When the silicon vacancy adjacent to the hydrogen interstitial in zinc-blende SiGe (an ordered alloy, charge 0, spin 1/2, about Cs symmetry, nucleus: Si with 4 Ge at 2.39 to 2.42 Å, 5.96 Å from the atom with the most spin, mean of 2 alike) is calculated with r2SCAN on HSE06 geometries (remark: the isotropic part lacks core polarization), the Si-29 contact hyperfine constant is -19.6 MHz and the axial component b of the ²⁹Si hyperfine tensor (A∥ = a + 2b) is -3.81 MHz.
When the reaction Si2H6(g) → Si2H5* + H* (dissociative adsorption) at the two atoms of one dimer (bare Si and bare Si) on clean Si(001)-2×1, calculated in a cell of four dimers (1.18 nm² cell) is calculated with transition-state theory on rev-vdW-DF2//r2SCAN+rVV10 (remark: r2SCAN+rVV10 missed its lab check on barriers), the log10 of the rate in s⁻¹ per unoccupied site for gas-phase reactant at 1 Torr crossing the barrier at 400 °C is 3.4, the log10 of the rate in s⁻¹ per unoccupied site for gas-phase reactant at 1 Torr crossing the barrier at 600 °C is 2.9, the log10 of the rate in s⁻¹ per unoccupied site for gas-phase reactant at 1 Torr crossing the barrier at 800 °C is 2.7, the log10 of the rate in s⁻¹ per unoccupied site for gas-phase reactant at 1 Torr crossing the barrier at 1000 °C is 2.5, the lg(k/s⁻¹), adsorbed state → TS, at 400 °C is 10.9 and the lg(k/s⁻¹), adsorbed state → TS, at 600 °C is 11.2.
When the gas-phase reaction Sn(NEtMe)4 → Sn(NHMe)(NEtMe)3 + C2H4 is calculated with PBE0-D3(BJ) (remark: not checked against measurements), the 298 K reaction enthalpy is 93.5 kJ/mol and the entropy of reaction at 298 K and 1 bar is 174 J/(mol K).
When interstitial Cl in trigonal Te [P3121] is calculated with DD-RSH-CAM (remark: an unsure finite-size correction; a lower state may be missing; spin-orbit coupling matters here, and is left out; a charge may not be stable; this method missed its lab check), the transition level ε(+/-) measured from the VBM is 0.38 eV and the transition level ε(+/-) measured down from the CBM is 0.06 eV.
We ran ωB97M(2)//PBE0-D3(BJ) on the gas-phase reaction Cu(acac)(py) → Cu(acac) + pyridine (acac: acetylacetonato, py: pyridine) (remark: this method missed its lab check) and found that its bond dissociation enthalpy, ΔH_298 is 142.3 kJ/mol.
We ran PBEsol on yttrium incorporated on the tantalum sublattice in WC-type tantalum mononitride (remark: not checked against measurements) and found that its relaxation volume is 5.5 Å3, its site-projected magnetic moment at the solute, μ_solute is 0.0 μB, its ΔM_tot (defective minus pristine cell) is 0.0 μB, its dE_f/dε for biaxial strain in the (001) plane, tension positive is -238 meV/% and its strain derivative of the defect formation energy under uniaxial tension along [100] is -84 meV/%.
We ran r2SCAN+rVV10 on the P21/c monoclinic phase of Hf0.5Zr0.5O2 with Ce dopants occupying 6.25% of cation sites (in-plane cell vectors of the polar phase's (111) plane scaled by +2% biaxial strain, own orientation of lowest energy, one special quasi-random Hf15Zr15Ce2O64 cell) (remark: not checked against measurements) and found that its shortest lattice parameter of the pseudocubic cell is 4.985 angstrom, its intermediate pseudocubic lattice constant is 5.135 angstrom and its max(apc, bpc, cpc) is 5.343 angstrom.
We ran DD-PBE0 on HSE06 geometries on indium incorporated on the hafnium sublattice in monoclinic hafnia [#14] (charge state 0, total spin 1/2, approximate point group C1) (remark: a lower, rearranged state exists) and found that its combined contribution of all hafnium atoms to the net spin magnetisation is -0.03 electrons, its combined contribution of all indium atoms to the net spin magnetisation is 0.00 electrons and its combined contribution of all oxygen atoms to the net spin magnetisation is 1.03 electrons.
When aqueous [HfCl2(OH)2(H2O)2] (octahedral, singlet) is calculated with B3LYP-D4/C-PCM with 12 explicit outer waters, the Hf–Cl bond length (avg.) is 2.509 angstrom, the mean bond length ⟨Hf–OH⟩ is 2.005 angstrom, the Hf–water bond distance (avg.) is 2.237 angstrom, the count of donated hydrogen bonds to outer-sphere water is 5 and the number of H-bonds accepted from outer-shell waters is 2.
When an In atom (neighbours O at 2.08, 2.17, 2.18, 2.19 and 2.22 Å; nearest metal Zn at 2.92 Å; 2.35 Å from the defect) at an O vacancy (charge +1; the missing O was bonded to 2 In, 1 Ga and 1 Zn; nearest metals Ga at 1.7 Å, In at 2.4 Å, Zn at 2.6 Å, In at 2.8 Å and Zn at 3.2 Å) in InGaZnO4 with an amorphous structure is calculated with LAK on r2SCAN geometries (remark: a learned potential made the glass; this form is never the stable one in HSE06), the Ns↑ − Ns↓ in the atom's PAW sphere is 0.015 electrons, the p-orbital spin population in the atom's PAW sphere is 0.014 electrons and the d contribution to the atomic spin moment inside the PAW sphere is 0.007 electrons.
When Ge on Ga's site with added H near the interface of amorphous HfO2 on amorphous InGa3Zn2O8 (3.3 Å into the amorphous InGa3Zn2O8 from interface 1) is calculated with HSE06 (remark: one site in one model; includes a wider rearrangement of the stack; not checked against measurements), the binding energy (positive if bound) relative to interstitial H 4.9 Å into the amorphous InGa3Zn2O8, Fermi level at the VBM of amorphous InGa3Zn2O8 is -0.19 eV, the Eb(H) referenced to H interstitial 4.9 Å inside a-InGa3Zn2O8, bound > 0, EF = midgap of a-InGa3Zn2O8 is -0.19 eV and the binding energy (positive if bound) relative to interstitial H 4.9 Å into the amorphous InGa3Zn2O8, Fermi level at the CBM of amorphous InGa3Zn2O8 is -0.19 eV.
We ran HSE06 on the polar Pca2₁ phase of ZrO2 with 12.5 cat.% Ce (no applied stress, one SQS realization with cell contents Zr28Ce4O64) (remark: not checked against measurements) and found that its ⟨ε∞⟩ is 4.80.
We ran PBEsol on tetragonal (P42/nmc) ZrO2 with Ti on 6.25% of the cation sites (clamped to the polar phase's (111) plane at -3% biaxial strain, in its own lowest orientation, one quasi-random Zr30Ti2O64 cell) (remark: the same calculation in r2SCAN+rVV10 missed its lab check; the tetragonal cell is distorted, and is tetragonal only on average) and found that its ΔE relative to the polar Pca2_1 film is -43.7 meV per formula unit.
When YRuGa3 [#221] (r²SCAN geometry) is calculated with HSE06, the ballistic conductance per unit area across the (001) plane is 0.349 ×10¹⁵ S/m², the ballistic conductance per unit area across the (110) plane is 0.323 ×10¹⁵ S/m² and the ballistic conductance per unit area across the (111) plane is 0.319 ×10¹⁵ S/m².
When the etch reaction GaF3(s) + 3 HCl(g) → GaCl3(g) + 3 HF(g) of bulk GaF3 crystal [R-3c] is calculated with rev-vdW-DF2//r2SCAN+rVV10 (remark: only r2SCAN+rVV10 has a lab check's verdict), the energy of the overall reaction per atom removed is 1.10 eV.
When an O atom (bonded to 2 In and 1 Ga at 1.86 to 2.17 Å) in a-In-Ga-O (cation ratio In:Ga = 1:2) (non-defective cell, melt-quench realization 1) is calculated with HSE06 on r2SCAN geometries (remark: such values missed their lab check; a learned potential made the glass), the ¹⁷O C_Q is 5.13 MHz.